When Be5NiO4 in P-4m2 is calculated with r2SCAN, the bulk modulus is 188 GPa.

We ran HSE06+D3 on Fe3(PO4)(OH)6·3H2O in R3m and found that its calculated band gap is 3.36 eV.

We ran r2SCAN with spin-orbit coupling, self-consistent on FePt2 in I4/mmm and found that its self-consistent anisotropy constant K in r2SCAN is 2.65 MJ/m³ and its self-consistent anisotropy energy per magnetic atom in r2SCAN is 0.713 meV.

We ran r2SCAN+rVV10 on MgCr2ZrTe5 in Cm and found that its density is 6.10 g/cm³, its energy above competing phases is 49 meV/atom, its cohesive energy is 3.80 eV/atom and its states at Fermi level is 0.29 per eV per atom.

When NiCu7 in Fm-3m is calculated with PBEsol+DMFT at 600 K with a fixed double counting, paramagnetic, the paramagnet's gap by DMFT is 0.0 eV, the mass enhancement by DMFT is 1.20, the electronic heat capacity coefficient γ by DMFT, per formula unit is 7.1 mJ/(mol K²), the largest instantaneous local moment along one axis by DMFT is 0.95 μB and the paramagnet's largest lasting local moment along one axis by DMFT is 0.10 μB.

When InGa2 in R-3m is calculated with PET-MAD, harmonic, on a structure that the potential relaxed and DFT didn't, the lowest optical phonon at Γ (negative if imaginary) by a learned potential is 43 cm⁻¹, the highest phonon at Γ without the LO shift by a learned potential is 184 cm⁻¹, the lowest phonon among the waves that double the cell (negative if imaginary) by a learned potential is 14 cm⁻¹, the most imaginary phonon (negative, or 0 if there is none) by a learned potential is 0 cm⁻¹, the top of the phonon spectrum by a learned potential is 198 cm⁻¹ and the mean phonon frequency by a learned potential is 106 cm⁻¹.

When C6ON4Se4 in Cm is calculated with G0W0@r2SCAN, the calculated excess of the least direct gap over the band gap by G0W0, before the exciton is 0.10 eV.

We ran r2SCAN+rVV10 on Ga2O2(SeO3) in P21/c and found that its volume is 13.6 Å³ per atom.